compound	space group	method	remark	magnetic moment [μB/atom]
AuScO2	R-3m, #166	r2SCAN+rVV10	-	0.00
VCr	Fd-3m, #227	OFR2	-	0.00
Sc2InN	P6_3/mmc, #194	DFT-r2SCAN	-	0.00
Na4TeO5	P-1	DFT-r2SCAN	-	0.00
MgZnSb4	F222	r2SCAN+rVV10	-	0.00
Ca9FeO10	C2/m, #12	r2SCAN+U	the magnetic order is undecided	0.20
Sc3Hf3Os4Ir2	P-3m1, #164	DFT-r2SCAN	-	0.00
Sc3VO	P4/mmm	DFT-r2SCAN	-	0.00
SrRu2As2	I4/mmm, #139	DFT-r2SCAN	-	0.00
Ba4SnP4	P-43n, #218	r2SCAN+rVV10	-	0.00
Na2BaTe	I4/mmm, #139	r2SCAN+rVV10	the magnetic order is undecided	0.07
Sn4WO11	P2_1/c, #14	DFT-r2SCAN	-	0.00
ReIrBe2	Fm-3m, #225	DFT-r2SCAN	-	0.48
yttrium molybdate	R-3c, #167	DFT-r2SCAN	-	0.00
Lu3Ga2Al3O12 garnet	-	r2SCANh	-	0.00
MgCdI4	I-4	DFT-r2SCAN	-	0.00